Calculated properties

When Ga2Al4AsSb5 in P3m1 is calculated with PET-OMat-S (machine-learned potential), the Hill shear modulus is 29.42 GPa, the polycrystalline Young's modulus (Hill) is 73.68 GPa, the C11 is 93.37 GPa, the C12 is 29.84 GPa, the C13 is 24.44 GPa and the C33 is 102.0 GPa.
When As2 B3 Sb1 in P3m1 is calculated with GGA-PBEsol, the lowest ω$_{opt}$(Γ) (< 0 if imaginary) is 97.42 1/cm, the mean κ$_{lat}$ (T = 300 K) is 313.8 W m⁻¹ K⁻¹, the phonon thermal conductivity κ$_{ph}$ in the plane normal to c at room temperature is 383.5 W m⁻¹ K⁻¹, the lattice thermal conductivity in the c direction at room temperature is 174.3 W m⁻¹ K⁻¹ and the average κ$_{L}$ at room temperature (isotopically pure) is 370.3 W m⁻¹ K⁻¹.
When Be1 P3 Sb1 Si2 Zn1 in P1 is calculated with PET-OMat-S (machine-learned potential), the Hill shear modulus is 51.36 GPa, the polycrystalline Young's modulus (Hill) is 125.7 GPa, the highest Γ-point phonon frequency of the simulation cell is 541.8 1/cm, the ΔE$_{mix}$ vs. I-4 BeZnSi$_{2}$P$_{4}$ and I-4 BeZnSi$_{2}$Sb$_{4}$ is 45.87 meV atom⁻¹, the ν$_{VRH}$ is 0.224 and the longitudinal wave velocity of the polycrystalline aggregate is 6.335 km/s.
We ran HISS on MoCoSi in P-62m (remark: doubtful: the average over energy may be far from the value at the Fermi level itself, and can even change the other way) and found that its DOS near E$_{F}$ (about ±0.2 eV) is 0.355 states/eV per atom.
We ran GGA-PBEsol on ordered GaAs$_{0.25}$P$_{0.75}$ in I-42m and found that its volume per atom is 20.7 Å3/atom.
When InAl$_{3}$BiAs$_{3}$ (indium aluminum bismuth arsenide) in Pm is calculated with HSE, the lowest ω$_{opt}$(Γ) (< 0 if imaginary) is 42.30 1/cm.
We ran LDA on the Ir-Rh-Al compound IrRh$_{2}$Al$_{3}$ in Cmmm and found that its DOS near E$_{F}$ (about ±0.2 eV) is 0.340 states/eV per atom.
We ran r2SCAN+D4 on Mg2Al2S3Te2 in P-3m1 and found that its volume per atom is 23.9 Å3/atom.
When Fr2Rb2CuAg3Te4 in Cm is calculated with PET-MAD-S 1.6 (machine-learned potential), the volume per atom is 36.1 Å3/atom.
When ordered In$_{0.25}$Al$_{0.75}$Se in P6$_{3}$mc (under an applied pressure of 3 GPa) is calculated with r2SCAN+D3(BJ), the volumetric change is -7.611 %.
When Ga2In2BN5 in Imm2 is calculated with vdW-DF-C09 (remark: doubtful: it includes the strain energy of another functional's geometry), the heat of formation is -0.39 eV per atom.
When MgZn$_{3}$Hg$_{2}$O$_{6}$ (magnesium zinc mercury oxide) in Pm is calculated with HSE, the volume per atom is 12.1 Å3/atom.